HSE06@PBE run on ordered Zn0.75Hg0.25Te (Amm2, No. 38), atomic ordering with Imm2 symmetry finished: computed band gap = 1.41 eV
PBE+D3(BJ) run on Ge3S2Se4 (P3m1, No. 156), with the lattice vectors of Sn3S2Se4 (remark: doubtful: a control may not isolate what it is meant to, or may not be quite as described) finished: computed band gap = 0.00 eV